DFT results

Formula; Space group; Theory; Density [g/cm³]; Energy above competing phases [meV/atom]; Cohesive energy [eV/atom]
LaAg₂AlS₄ (lanthanum silver aluminum sulfide); I222, No. 23; r²SCAN; 4.89; 58; 4.35